Calculated properties

crystal; symmetry; case; theory; remark; result
gallium nitride; -; B(Ga)-F(N) associate, charge +1, spin 1/2, about C1 symmetry, nucleus: F with 2 Ga at 1.95 to 1.97 Å, part of the defect, 2.59 Å from the atom with the most spin; DD-PBE0 on HSE06 geometries; this charge is never the stable one; "isotropic ¹⁹F hyperfine coupling constant 1301 MHz; anisotropic ¹⁹F hyperfine constant b (A∥ = a + 2b) 95.3 MHz; net spin within the atom's Voronoi cell 0.125 electrons"
α-quartz GeO2; P3121; F on O's site next to F on O's site, charge -1, spin 1/2, about C1 symmetry, nucleus: F with 1 Ge at 1.83 Å, part of the defect, 1.83 Å from the atom with the most spin; r²SCAN on HSE06 geometries; "this charge is never the stable one; in a test radical the isotropic part was over 25% off the all-electron value"; "isotropic ¹⁹F hyperfine coupling constant -42.9 MHz; anisotropic ¹⁹F hyperfine constant b (A∥ = a + 2b) 23.8 MHz"
α-alumina; -; F(O)-Hf(Al) associate, charge +1, spin 1/2, about C1 symmetry, nucleus: F with 2 Al at 1.77 to 1.96 Å and 1 Hf at 2.10 Å, part of the defect, 2.1 Å from the atom with the most spin; r²SCAN on HSE06 geometries; in a test radical the isotropic part was over 25% off the all-electron value; "isotropic ¹⁹F hyperfine coupling constant 395 MHz; anisotropic ¹⁹F hyperfine constant b (A∥ = a + 2b) 83.7 MHz"
ordered Hf0.5Zr0.5O2; Pc; F(O)-N(O) associate, polar orthorhombic phase, Hf and Zr in alternate (001) planes, charge +1, spin 1/2, on the O site with 1 Hf and 2 Zr at a mean 2.11 Å and the O site with 2 Hf and 1 Zr at a mean 2.11 Å, about C1 symmetry, nucleus: F with 2 Zr at 2.14 to 2.29 Å and 1 Hf at 2.31 Å, part of the defect, 2.85 Å from the atom with the most spin; PBEsol on HSE06 geometries; "this charge is never the stable one; in a test radical the isotropic part was over 25% off the all-electron value"; "isotropic ¹⁹F hyperfine coupling constant -7.45 MHz; anisotropic ¹⁹F hyperfine constant b (A∥ = a + 2b) 1.73 MHz"